{"compound": "Ta3Al4", "space_group": "I4/mmm", "method": "MS0", "DOS near EF (about ±0.2 eV) [states/eV per atom]": 0.690}
{"compound": "RuCoCaGe2", "space_group": "I-4m2", "system": "+0.8% strain applied along the [001] axis", "method": "DFT-PBEsol", "DOS near EF (about ±0.2 eV) [states/eV per atom]": 0.608, "E_strained − E_unstrained [meV/atom]": 0.349, "uniaxial normal stress (compression negative) [GPa]": 0.927}
{"compound": "NiCoSi2", "space_group": "P21/m", "method": "r2SCAN+rVV10", "DOS near EF (about ±0.2 eV) [states/eV per atom]": 0.218, "spin polarization around the Fermi energy [%]": -20.68, "largest local magnetic moment (spin contribution) [μB]": 0.581}
{"compound": "V3Pd2Pt", "space_group": "P4/mmm", "method": "DFT (LDA)", "DOS near EF (about ±0.2 eV) [states/eV per atom]": 0.882}
{"compound": "Ga2Y2Se", "space_group": "R-3m", "method": "DFT (LDA)", "DOS near EF (about ±0.2 eV) [states/eV per atom]": 0.244}
{"compound": "Al2WNb3C2", "space_group": "P3m1", "method": "hybrid DFT (HSE06)", "DOS near EF (about ±0.2 eV) [states/eV per atom]": 0.290, "Voigt–Reuss–Hill shear modulus [GPa]": 129.2, "E_Hill [GPa]": 318.6, "elastic modulus C11 [GPa]": 351.6, "elastic modulus C12 [GPa]": 88.89, "elastic modulus C13 [GPa]": 148.4}
{"compound": "Al2CoIr", "space_group": "P4/mmm", "system": "(001) biaxial strain, ε = +3%", "method": "DFT (r2SCAN)", "DOS near EF (about ±0.2 eV) [states/eV per atom]": 0.216, "average Fermi velocity [10⁵ m/s]": 6.311, "spin polarization around the Fermi energy [%]": 27.39, "largest local magnetic moment (spin contribution) [μB]": 0.682, "average in-plane stress (σxx + σyy)/2 (tensile > 0) [GPa]": 11.28}
{"compound": "V2CTe", "space_group": "P63/mmc", "method": "DFT (r2SCAN)", "DOS near EF (about ±0.2 eV) [states/eV per atom]": 0.881, "Voigt–Reuss–Hill shear modulus [GPa]": 56.82, "E_Hill [GPa]": 151.5, "elastic modulus C11 [GPa]": 241.9, "elastic modulus C12 [GPa]": 110.8, "elastic modulus C13 [GPa]": 102.2}
{"compound": "Ag4Au3", "space_group": "I4/mmm", "method": "DFT-PBEsol", "DOS near EF (about ±0.2 eV) [states/eV per atom]": 0.269}
{"compound": "Ba2Zn2GeSn", "space_group": "P-6m2", "system": "+3% uniaxial strain along [0001]", "method": "DFT-PBEsol", "DOS near EF (about ±0.2 eV) [states/eV per atom]": 0.353, "uniaxial normal stress (compression negative) [GPa]": 1.728}
{"compound": "CoIn3Sb3", "space_group": "Fmm2", "method": "DFT-PBEsol", "DOS near EF (about ±0.2 eV) [states/eV per atom]": 0.608, "spin polarization around the Fermi energy [%]": -1.63, "largest local magnetic moment (spin contribution) [μB]": 0.682}
{"compound": "IrMo2O6", "space_group": "P-3m1", "method": "DFT (LDA)", "remark": "not the ground state", "DOS near EF (about ±0.2 eV) [states/eV per atom]": 0.434, "spin polarization around the Fermi energy [%]": -48.51, "largest local magnetic moment (spin contribution) [μB]": 1.568}